Calculated properties

CdHg4Se2Te3 [C2/m] (at 3 GPa) was studied in r²SCAN, where its lattice parameter a equals 13.75 Å, its lattice parameter b equals 4.115 Å, its c-axis length equals 10.20 Å, its theoretical density equals 9.524 g/cm³, its average nearest-neighbor distance equals 2.870 Å and its shortest Cd–neighbor distance in the first coordination shell equals 2.885 Å.
Within r²SCAN, Ag2 Ba2 O2 Se2 Zn1 [I4/mmm] is found to have a calculated direct band gap of 0.874 eV.
Br1 Cs1 I2 Sn1 [Pmmm] (P21/m symmetry prior to optimization) was studied in MACE-MPA-0 (machine-learned potential), where its E_f equals -1.2 eV per atom.
Within OFR2, Hf2 S6 V1 [R-3] (at 2 gigapascals) (remark: doubtful) is found to have a near-Fermi-level density of states (DOS, window half-width ≈ 0.2 eV) of 0.397 states/eV per atom.